Simulation summary

formula; symmetry; case; theory; remark; E_form [eV]
Ag2Zn7; No. 162; neutral H interstitial defect (H_i), 27-atom host supercell, Zn-rich regime; GGA-PBEsol; -; 0.89
LuPdSn; P31m; neutral Lu interstitial, 27-atom cell, from the pure elements; SevenNet-0 (machine-learned potential); doubtful: it relaxed to a cell whose proportions differ from the given one's by over 8%; 2.38
CdHg3Zn4Te8; Pmm2; neutral Te vacancy (next to 1 Cd, 2 Hg and 1 Zn), 32-atom cell, from the pure elements; GGA-PBEsol; -; 1.93
AuNiBi; No. 216; neutral Bi vacancy (V_Bi), relative to the pure elements, supercell of 24 atoms; GGA-PBEsol; -; 2.79